| Compound | Space group | Theory | Remark | Result |
|---|---|---|---|---|
| orthorhombic In<sub>4</sub>NiCa | Cmcm | r2SCAN | - | mean energy for a set of vacant lattice sites 0.78 eV |
| tetragonal Cu<sub>16</sub>TlB<sub>15</sub>Se<sub>32</sub> | I-4 | r²SCANh | - | theoretical energy band gap 2.02 eV |
| ThCr2Si2-type Co<sub>2</sub>SrP<sub>2</sub> | - | r²SCAN+rVV10 | the magnetic order is undecided | largest local moment 0.57 μ_B; saturation magnetic polarisation J<sub>s</sub> 0.16 T; absolute spin polarisation at the Fermi level 28 %; ferromagnetic stabilization energy relative to the lowest competing magnetic order 3 meV per magnetic atom |
| Ba7Eu(O2)8 | Cm | PBE0 | - | V/N 16.4 Å³/atom |
| Heusler ScPd2Sn | Fm-3m | r2SCAN | - | net spin moment 0.00 μB per atom |
| rhombohedral Ti<sub>16</sub>Zn<sub>15</sub>MgO<sub>48</sub> | R3 | HSEsol | - | crystal density 5.29 g cm⁻³; formation energy with respect to competing phases 40 meV/atom |
| orthorhombic TlCa<sub>6</sub>Li<sub>2</sub> | Fmmm | r2SCAN | - | formation energy from the elements -0.14 eV/atom |
| trigonal CrTeCl | P3m1 | HSE06 | - | theoretical energy band gap 0.82 eV |